Computed values

crystal	space group	theory	result
Rb₂Pu₃IrO₁₂	C2, No. 5	DFT (r2SCAN)	μ_Ir -0.54 μB
Ni₂PtAl₃	P3̄m1, No. 164	DFT (r2SCAN)	B_0 185 GPa